DFT results

Mn substituting for Al at the Σ9 (221)[1-10] symmetric tilt grain boundary in CsCl-type NiAl (most stable site, one solute atom per 0.74 nm²) was studied in DFT (r2SCAN), where its shortest Mn-Ni distance from the solute equals 2.46 Å, its shortest Mn-Al distance from the solute equals 2.64 Å, its Bader charge of the Mn solute equals 0.54 e, its Hirshfeld magnetic moment of the Mn solute equals 3.69 μB and its Voronoi volume of the Mn solute equals 13.3 Å³.